Calculated properties

GaAs in P3m1, neutral Ga vacancy, 36-atom cell, Ga-rich
functional: WC
remark: doubtful: it includes the strain energy of another functional's geometry
formation enthalpy: 2.83 eV

zinc-blende CdS in No. 216, S_i^0 defect, 32-atom host supercell, S-rich regime
functional: PBE+D3(BJ)
remark: doubtful: it includes the strain energy of another functional's geometry
formation enthalpy: 1.62 eV

SnSi3O8 in Immm, neutral Si vacancy (site 1 of 2), 48-atom cell, from the pure elements
functional: r2SCAN+D3(BJ)
formation enthalpy: 14.11 eV

AlN (aluminum nitride), Vac_Al^0 defect, 36-atom host supercell, Al-rich regime
functional: GGA-PBEsol
formation enthalpy: 9.63 eV

MgO (magnesium oxide), Vac_Mg^0 defect, 54-atom host supercell, Mg-rich regime
functional: LAK
remark: doubtful: it includes the strain energy of another functional's geometry
formation enthalpy: 8.98 eV

NbMo3S8 (niobium molybdenum sulfide) in No. 25, Vac_S^0 defect (site 4 of 4), 24 atoms per supercell, pure elements as reference
functional: r²SCAN
remark: doubtful: it includes the strain energy of another functional's geometry
formation enthalpy: 3.20 eV

In3Ga2As3Sb2 in Cm, neutral In-on-Sb antisite (next to 3 Ga and 1 In), 30-atom cell, from the pure elements
functional: WC
remark: doubtful: it includes the strain energy of another functional's geometry
formation enthalpy: 1.44 eV

W2MoS5Te in No. 8, Vac_S^0 defect (site 1 of 5), 27 atoms per supercell, pure elements as reference
functional: r2SCAN+D3(BJ)
formation enthalpy: 3.24 eV

FePtSi4 (iron platinum silicide) in No. 166, Vac_Si^0 defect (3-fold site), 24 atoms per supercell, pure elements as reference
functional: GGA-PBEsol
formation enthalpy: 2.38 eV

InAlSbBi in No. 160, In_Sb^0 defect, 28 atoms per supercell, pure elements as reference
functional: DFT-LDA
remark: doubtful: it includes the strain energy of another functional's geometry
formation enthalpy: 1.58 eV

CuAu-ordered In0.5Ga0.5Sb, Vac_In^0 defect, 32 atoms per supercell, pure elements as reference
functional: DFT-LDA
remark: doubtful: it includes the strain energy of another functional's geometry
formation enthalpy: 2.41 eV

WMoSi4 in C2/m, neutral W-on-Mo antisite, 36-atom cell, from the pure elements
functional: GGA-PBE
remark: doubtful: it includes the strain energy of another functional's geometry
formation enthalpy: 0.45 eV

Ag6SnSb (silver tin antimonide) in No. 25, Vac_Ag^0 defect (site 4 of 4), 32 atoms per supercell, pure elements as reference
functional: AM05
remark: doubtful: it includes the strain energy of another functional's geometry
formation enthalpy: 0.84 eV

W2Mo2Se7Te in No. 6, Vac_Se^0 defect (site 6 of 7), 24 atoms per supercell, pure elements as reference
functional: rev-vdW-DF2
formation enthalpy: 2.96 eV

Ti7NiSi8 (titanium nickel silicide) in No. 8, Vac_Ti^0 defect (site 4 of 5), 32 atoms per supercell, pure elements as reference
functional: LAK
remark: doubtful: it includes the strain energy of another functional's geometry
formation enthalpy: 3.29 eV

ordered WSe1.75Te0.25 in No. 8, Vac_W^0 defect (site 1 of 4), 24 atoms per supercell, pure elements as reference
functional: PET-OMAD-S+D3(BJ) (machine-learned potential)
formation enthalpy: 4.45 eV

LiMg2Pt intermetallic in No. 225, Vac_Li^0 defect, 32 atoms per supercell, pure elements as reference
functional: r2SCAN+rVV10
remark: doubtful: it includes the strain energy of another functional's geometry
formation enthalpy: 0.48 eV

InGaAl2N4 (indium gallium aluminum nitride) in No. 8, Ga_In^0 defect (site 1 of 2), 32 atoms per supercell, pure elements as reference
functional: GGA-PBE
remark: doubtful: it includes the strain energy of another functional's geometry
formation enthalpy: -1.61 eV

ordered Hg0.4Zn0.6S in No. 8, Vac_S^0 defect (site 2 of 5), 30 atoms per supercell, pure elements as reference
functional: GGA-PBEsol
formation enthalpy: 3.71 eV

ordered Al1.5Ga0.5O3 in No. 146, Ga_Al^0 defect (site 2 of 3), 40 atoms per supercell, pure elements as reference
functional: r2SCAN+D3(BJ)
remark: doubtful: it includes the strain energy of another functional's geometry
formation enthalpy: 3.07 eV

B1 RbH, Vac_Rb^0 defect, 32-atom host supercell, H-rich regime
functional: DFT-LDA
remark: doubtful: it includes the strain energy of another functional's geometry
formation enthalpy: 2.88 eV

In2GaAsSb2 in No. 31, In_Ga^0 defect, 24 atoms per supercell, pure elements as reference
functional: GGA-PBEsol
remark: doubtful
formation enthalpy: 0.18 eV

TiSiN2O in No. 9, Vac_N^0 defect (next to 2 Si and 1 Ti), 30 atoms per supercell, pure elements as reference
functional: PET-OMat-S+D3(BJ) (machine-learned potential)
formation enthalpy: 4.00 eV

B1 LiCl, Vac_Li^0 defect, 32-atom host supercell, Li-rich regime
functional: vdW-DF-cx
formation enthalpy: 4.99 eV

ordered Cd0.2Mg0.8S in No. 8, Vac_S^0 defect (site 4 of 5), 30 atoms per supercell, pure elements as reference
functional: PET-OMat-S (machine-learned potential)
formation enthalpy: 3.60 eV

CuFeSe2 (copper iron selenide) in No. 111, Cu_Fe^0 defect, 32 atoms per supercell, pure elements as reference
functional: PET-OMat-S (machine-learned potential)
formation enthalpy: -0.12 eV

TaMo3S8 (tantalum molybdenum sulfide) in No. 25, Vac_Mo^0 defect (site 3 of 3), 24 atoms per supercell, pure elements as reference
functional: PBE+D3(BJ)
formation enthalpy: 5.59 eV

zinc-blende GaSb in F-43m, neutral Ga-on-Sb antisite, 32-atom cell, Ga-rich
functional: PBE+D3
remark: doubtful
formation enthalpy: 0.34 eV

C15 CaAl2 in Fd-3m, neutral Al-on-Ca antisite, 24-atom cell, Al-rich
functional: WC
formation enthalpy: 0.62 eV

SnGeSi4 in No. 2, Vac_Ge^0 defect, 36 atoms per supercell, pure elements as reference
functional: PET-OMAD-S (machine-learned potential)
formation enthalpy: 2.37 eV

Si4Ge3C in No. 215, Ge_C^0 defect, 64 atoms per supercell, pure elements as reference
functional: optB88-vdW
remark: doubtful: it includes the strain energy of another functional's geometry
formation enthalpy: -1.09 eV

Ba2TiSnO6 (barium titanium tin oxide) in No. 225, Vac_Sn^0 defect, 40 atoms per supercell, pure elements as reference
functional: MACE-MPA-0+D3(BJ) (machine-learned potential)
formation enthalpy: 9.73 eV